triclinic La4Pd3Rh (No. 2), P1 order with 25% unlike pairs by r2SCAN => density of electronic states g(E) within roughly 0.4 eV on either side of the Fermi level 0.678 states/eV per atom, ΔE vs. Cm order -5.477 meV/atom